First-principles data

r2SCAN+U+rVV10 gives CoWTeO6 in P2_12_12 a rigidity modulus of 35 GPa and an E of 91 GPa.